Computed values

Q: What does r²SCAN give for an In atom (neighbours O at 2.02, 2.03, 2.08, 2.29 and 2.44 Å; nearest metal In at 3.17 Å; 4.91 Å from the defect) at an O vacancy (charge +1; the missing O was bonded to 2 In, 1 Ga and 1 Zn; nearest metals In at 1.9 Å, Zn at 2.3 Å, In at 2.8 Å, Ga at 3.3 Å and Ga at 3.4 Å) in amorphous phase of InGaZnO4 (270 K/ps quench) (remark: a learned potential made the glass; it may ionize in a larger cell; this form is never the stable one in HSE06)?
A: The atomic s spin population ρ_s in the PAW sphere is 0.005 electrons, the atomic p spin population (PAW sphere) is 0.002 electrons and the spin-up minus spin-down d occupation in the atom's PAW sphere is 0.000 electrons.